First-principles data

- In$_{4}$Cu$_{4}$Bi$_{3}$Sb (P$\bar{4}$3m, #215): BEEF-vdW (remark: doubtful: it includes the strain energy of another functional's geometry) energy of mixing ΔE$_{mix}$ (reference states: InCuSb and InCuBi, both in space group F$\bar{4}$3m) -0.444 meV per atom